First-principles data

Compound, System, Theory, Remark, Result
Ta at the Σ3 (111)[1-10] symmetric tilt grain boundary in bcc Mo, one solute atom per 0.69 nm², RPBE, only its sign in r2SCAN was checked against measurements, "Rice-Wang change in work of separation per solute atom, solute at its most stable site on either fracture surface (negative if embrittling) -0.08 eV"
"grain-boundary Ti in fcc Cu (Σ17 symmetric tilt, (410) plane, [001] axis)", one solute per 0.79 nm² of boundary area, RPBE, only its sign in r2SCAN was checked against measurements, "Rice-Wang change in work of separation per solute atom, solute left in its as-cleaved position (negative if embrittling) 1.04 eV"